Computed values

Within EAM (force field), the (11-20) MgCu3 surface (R-3m) (8.1 Å film) is found to have an E_surf of 0.9 J/m2. The (100) surface of InB2P3 (Imm2) (5.1 Å film) was studied in PET-OMAD-S (machine-learned potential), where its E_surf equals 1.1 J/m2. The (100) surface of ZrVNi4 (C2/m) (3.9 Å film) was studied in LDA (remark: doubtful: it includes the strain energy of another functional's geometry), where its E_surf equals 2.9 J/m2. Within PBEsol, the (010) ordered Ta0.5Nb0.5P surface (Pmm2) (11.6 Å film) is found to have an E_surf of 3.1 J/m2. the (111) chromium surface (Im-3m) (7.3 Å film) was studied in AM05 (remark: doubtful: it includes the strain energy of another functional's geometry), where its E_surf equals 4.1 J/m2. As measured, Cr (Im-3m) has a mean surface energy of 2.3 J/m² (solid at melting point). Within PBEsol, the (11-20) dicalcium nitride surface (R-3m) (8.9 Å film) is found to have an E_surf of 0.9 J/m2. the (100) tetragonal rutile vanadium dioxide surface (4.5 Å film) was studied in PET-OMat-S (machine-learned potential), where its E_surf equals 1.0 J/m2. Within PBE, the (110) rutile magnesium fluoride surface (9.8 Å film) (remark: doubtful: it includes the strain energy of another functional's geometry) is found to have an E_surf of 0.6 J/m2.